Simulation summary

gaseous TaCl3⁺, doublet, cation of: tantalum trichloride; ωB97X-D3(BJ); harmonic frequency ω_1 (of 6 modes, lowest first): 32 cm⁻¹; harmonic frequency ω_2 (of 6 modes, lowest first): 104 cm⁻¹; harmonic frequency ω_3 (of 6 modes, lowest first): 106 cm⁻¹; harmonic frequency ω_4 (of 6 modes, lowest first): 458 cm⁻¹; harmonic frequency ω_5 (of 6 modes, lowest first): 487 cm⁻¹; harmonic frequency ω_6 (of 6 modes, lowest first): 487 cm⁻¹
α-quartz SiO2 [P3221], Mg on Si's site next to P on Si's site, charge -1, C1 symmetry, local vibrational mode: the 2nd highest of 2, mainly a stretch of O-P, in a phonon gap; RPBE at r2SCAN's lattice (remark: its lab check passed, but had no case like this); harm. freq.: 970 cm⁻¹
H-terminated Si(001)-(2×1), band of the wag of SiH2 bonded to two Si (2 modes per cell) at the reacting site before the step H* + H* → H2(g) (with both atoms from the first of two neighbouring top atoms that aren't dimerised (SiH-H and SiH-H); each site atom also has an outer H), 2.4 nm² cell; DFT (PBEsol); harmonic freq. (intensity-weighted avg.): 622 cm⁻¹
adsorbate-free Ru(0001), band of the up-and-down vibration of H bonded to three Ru (one mode per cell) at the reacting site after the step N2H4 → NHNH2* + H* (N2H4 dissociates at a bond to H), 1.0 nm² cell; DFT (PBEsol) (remark: such values missed their lab check in r2SCAN+rVV10; the product may have lower forms); harm. freq.: 1130 cm⁻¹